DFT results

compound; space group; case; functional; remark; result
Cu; Fm-3m; Al-N pair (Al on Cu's site and interstitial N), 108-site supercell; r2SCAN; not checked against measurements; binding energy (of the most stable configuration found, positive if they attract) 0.380 eV
Pbcn-phase Hf₀.₅Zr₀.₅O₂ with Ge substituting 37.5% of the cations; -; zero external stress, random alloy modelled by one Ge₁₂Hf₁₀Zr₁₀O₆₄ SQS; HSE06 on r2SCAN+rVV10 geometries; not checked against measurements; theoretical band gap (counting any defect levels) 4.81 eV
α-cristobalite SiO₂(101) with a surface F concentration of 4.9 × 10¹⁴ atoms/cm²; -; "etch step (*O)2SiF2 + ClF3(g) → (*O)SiF3 + *OClF2 (ClF3 breaking the Si-O back bond; once the site has reacted with 1 HF), lateral cell size: 1.63 nm²"; HSE06-D3(BJ)//r2SCAN+rVV10 with a ωB97M-V cluster correction; "r2SCAN+rVV10 missed its lab check on barriers; a lower path may exist"; "activation barrier (from the adsorbed state) 0.96 eV; transition-state energy (relative to the separated reactants) 0.68 eV; overall barrier (largest rise from any state to a later one) 1.04 eV"
CH₂C adsorbate on a Ni/Si-terminated NiSi(010) slab (bulk axes b < a < c); -; -; rev-vdW-DF2; this method missed its lab check; formation energy (against CH4(g) and H2(g)) 1.72 eV
(2×2)-O/Ru(0001) (0.25 ML, hcp hollow); -; "C atom (bonded to 3 H and C; C-C 1.53 Å) of intact adsorbed SiMe3(NEt2), surface coverage 0.99 nm⁻²"; RPBE ΔSCF on r2SCAN+rVV10 geometries; its lab check passed, but had no case like this; core-level C 1s binding energy (from the Fermi level, calibrated to one measured line) 284.23 eV
underdense amorphous InGaZnO₄ of density 5.53 g/cm³; -; "Ga atom (bonded to 5 O; 3.28 Å from the defect) at an O vacancy holding one H (charge +1; as H on metal; the missing O was bonded to 3 In and 1 Ga; nearest metals Ga at 1.9 Å, In at 2.5 Å, In at 2.5 Å, In at 2.6 Å and Ga at 3.3 Å)"; LAK on r2SCAN geometries; "such values missed their lab check; a learned potential made the glass"; quadrupole coupling C_Q of ⁷¹Ga 11.7 MHz
amorphous Al2O3 with 7.2 OH per nm²; -; "surface O atom (bonded to H and 2 Al; donating an H bond to O; 2.5 Å below the adsorbate-free surface's top heavy atom) beside reacted MeSO3H (split into CH3O3S (on Al) and H (on O)), coverage 0.90 per nm²"; r2SCAN on r2SCAN+rVV10 geometries; "one small patch, and a learned potential made the glass; the surface is metastable, as it has a lower form; other products may be lower"; "Bader charge of O (ground state) -1.57 e; Bader charge of O (with the core hole, counting its charge) -0.91 e"
the gas-phase dissociative ionization e⁻ + PhOMe → OPh⁺ + CH3 + 2 e⁻; -; parent molecule: anisole; B2GP-PLYP-D3(BJ)//ωB97X-D3(BJ); this method's mean absolute error is over its lab check's limit; thermochemical threshold energy at 0 K 11.21 eV
gas-phase reaction SiCl3(NEtMe) → SiCl3(NHMe) + C2H4; -; -; transition-state theory on ωB97M(2)//PBE0-D3(BJ); not checked against measurements; "log10 of the high-pressure rate constant in s⁻¹ (200 °C) -20.8; log10 of the high-pressure rate constant in s⁻¹ (300 °C) -14.8; log10 of the high-pressure rate constant in s⁻¹ (400 °C) -10.5"
unsupported 8-cation-layer ZrO₂ (112) slab cleaved from the tetragonal P42/nmc phase; -; HF adsorbed on both surfaces at 1 per 37 Å² each, indexed to lattice parameters 3.6, 3.6 and 5.2 Å; r2SCAN+rVV10; "not checked against measurements; it may have no barrier to the lower form; only metastable"; "surface energy (mean of both faces, relative to the crystal and free HF at 0 K) 0.70 J/m²; energy relative to the bulk monoclinic (P21/c) phase and free HF at 0 K 262.6 meV per cation; energy change from the bare film (per HF taken up, negative if favorable) -2.868 eV; energy above the lowest structure found for this film 34 meV per cation"
the reaction SiIN(C(CH3)(NCH3))(CH3)* → SiN(C(CH3)(NCH3))(CH3)* + I* on Ni-terminated δ-Ni2Si(100) (axes b < a < c); -; -; harmonic transition-state theory on optB88-vdW//rev-vdW-DF2; "the same calculation in rev-vdW-DF2 missed its lab check on barriers; an adsorbate has partly split"; "log10 of the forward rate constant in s⁻¹ (200 °C) 11.7; log10 of the forward rate constant in s⁻¹ (300 °C) 11.8; log10 of the forward rate constant in s⁻¹ (400 °C) 11.9"
Al(CH₃)F* → Al(CH₃)* + F* on Mo(110); -; -; RPBE//rev-vdW-DF2; -; activation barrier from the adsorbed reactant 0.49 eV